{"formula": "(101) surface of α-cristobalite SiO₂ with a single-silanol density of 4.9 nm⁻²", "case": "O atom (in C2H6ClO3Si; bonded to O and Si) of the adsorbed product of the step O-SiMe2Cl* + O3 → O-SiMeCl(OOOMe)* (earlier: SiMe2Cl2 binds at O-H and loses Cl as HCl), at a coverage of 0.61/nm²", "xc": "HSE06 ΔSCF on r2SCAN+rVV10 geometries", "remark": "not checked against measurements; the product may have lower forms; less sure, as electrons probably drifted into a level that the hole pulls down", "O 1s core-electron binding energy shift (ΔCEBE) relative to O bound to O in an isolated O₃ molecule [eV]": -2.80}
{"formula": "SiO₂ on (11̄00) GaN", "case": "O atom (bonded to 2 Si at 1.66 to 1.85 Å and 1 Ga at 1.93 Å; 4.0 Å from the defect's centre; 0.5 Å into the amorphous SiO2 from the interface) at an O vacancy (charge +2; 1.4 Å into the amorphous SiO2 from the interface) in a stack", "xc": "PBEsol ΔSCF on HSE06 geometries", "remark": "atoms' shifts narrowly missed their lab check; one small model of the interface; not converged with the cell's size", "oxygen 1s binding energy minus its average over the interior of the amorphous SiO₂ lacking the defect [eV]": 0.99, "initial-state component of the O 1s binding-energy shift, referenced to the average peak position inside the pristine a-SiO₂ [eV]": 2.16}
{"formula": "Hf₀.₅Zr₀.₅O₂ on SiO₂/Si(001)", "case": "O atom (bonded to 1 H at 0.98 Å, 1 Zr at 2.25 Å and 2 Hf at 2.27 Å; bonded to the added H; 4.4 Å into the amorphous Hf0.5Zr0.5O2 from the SiO2/Hf0.5Zr0.5O2 interface nearest the channel's upper face) at interstitial H (charge +1; 4.9 Å into the amorphous Hf0.5Zr0.5O2 from the SiO2/Hf0.5Zr0.5O2 interface nearest the channel's upper face) in a stack", "xc": "HSE06 ΔSCF", "remark": "atoms' shifts narrowly missed their lab check; one small model of the interface; a final state kept from drawing electrons into an empty level", "O 1s binding energy shift with respect to the same atom without the defect [eV]": 2.30}
{"formula": "amorphous 10:1:1 indium-gallium-zinc oxide", "case": "O atom (of a hydroxyl; neighbours In at 2.12 Å (which has 5 O), Zn at 2.17 Å (4 O), In at 2.35 Å (6 O); H at 0.987 Å; 0.99 Å from the defect) at interstitial H (charge -1; as a hydroxyl; nearest metals In at 2.3 Å, Zn at 2.4 Å, In at 2.5 Å, In at 2.7 Å and In at 2.9 Å)", "xc": "LAK ΔSCF on r2SCAN geometries", "remark": "a learned potential made the glass; it may ionize in a larger cell; metals trap two of the electrons, and in HSE06 such forms are almost never as stable as charge +1; includes a lasting rearrangement of the glass; without the cell's charged background, about 0.2 eV higher per unit of positive charge", "O 1s core-level binding energy shift relative to the O average in the defect-free film [eV]": 1.55}
{"formula": "Ga-Zn-O in the amorphous phase (Ga:Zn at. ratio 1:5)", "case": "O atom (neighbours Ga at 1.83 Å (which has 4 O), Zn at 1.90 Å (4 O), Zn at 2.09 Å (3 O); 2.58 Å from the defect) at an O vacancy with one H 2.1 Å away (charge -1; as H on metal; the missing O was bonded to 1 Ga and 2 Zn; the metals nearest to the vacant site are Ga at 1.4 Å, Zn at 1.7 Å, Zn at 1.7 Å, Zn at 2.9 Å and Ga at 3.2 Å)", "xc": "r2SCAN ΔSCF", "remark": "not checked against measurements; a learned potential made the glass; metals trap two of the electrons, and in HSE06 such forms are almost never as stable as charge +1; without the cell's charged background, about 0.2 eV higher per unit of positive charge", "O 1s core-level binding energy shift relative to the O average in the defect-free film [eV]": -0.60}
{"formula": "(111)Si/SiO₂ structure", "case": "O atom (bonded to 2 Si at 1.62 to 1.63 Å with an angle of 168°; 2.2 Å from the defect's centre; 3.1 Å into the amorphous SiO2 from the interface) at an O vacancy (charge 0; 1.0 Å into the amorphous SiO2 from the interface) in a stack", "xc": "HSE06 ΔSCF", "remark": "atoms' shifts narrowly missed their lab check; one small model of the interface", "O 1s binding energy shift with respect to the same atom without the defect [eV]": -0.24}
{"formula": "(110) surface of tungsten with a 2×1 superstructure of oxygen in threefold hollows at half-monolayer coverage", "case": "O atom (in O2Ru; bonded to Ru, and to 2 W of the surface) of reacted RuO4 (split into O2Ru (on W) and 2 × O (on W)), at a coverage of 0.88/nm²", "xc": "r2SCAN ΔSCF on r2SCAN+rVV10 geometries", "remark": "not checked against measurements; other products may be lower", "BE(O 1s) + Φ(adsorbate-free surface) − BE(O 1s, O bonded to Ru in RuO₄ gas) [eV]": -4.25, "O 1s BE shift, initial-state part (adsorbate-free surface WF added, reference: O bonded to Ru in gas-phase RuO₄) [eV]": -1.28, "O 1s BE shift due to final-state effects, referenced to O bound to Ru in RuO₄ vapor (WF of the adsorbate-free surface added to the BE) [eV]": -2.97}
{"formula": "(111)Ge/GeO₂ structure", "case": "O atom (bonded to 2 Ge at 1.73 to 1.79 Å with an angle of 136°; 3.6 Å from the defect's centre; 0.5 Å into the amorphous GeO2 from the interface) at a Ge dangling bond (backed by three Ge) (charge 0; spin moment 1 μB; 1.0 Å into the Ge from the interface) in a stack", "xc": "HSE06 ΔSCF", "remark": "atoms' shifts narrowly missed their lab check; one small model of the interface; the mean of any spin-split line", "oxygen 1s binding energy minus its average over the interior of the amorphous GeO₂ lacking the defect [eV]": -0.96}